DFT results

When ScCdGa in P-6m2 is calculated with r2SCAN meta-GGA, the density is 6.427 g/cm³, the mean distance to the nearest neighbour is 2.788 Å, the lattice constant a is 4.563 Å, the lattice constant c is 3.255 Å and the mean distance from the Cd site to its 3 nearest neighbours is 2.634 Å. When AuSeH in No. 2 is calculated with PET-OMat-S (machine-learned potential) (remark: doubtful: it includes the strain energy of another functional's geometry), the formation energy is -0.08 eV per atom. We ran HSE06 hybrid DFT on Pt3Ti5 in No. 123 and found that its calculated band gap is 0.00 eV. We ran MACE-MPA-0 (machine-learned potential) on MoVF6 in No. 148 (remark: without LO-TO splitting) and found that its highest zone-center phonon frequency is 541 cm⁻¹.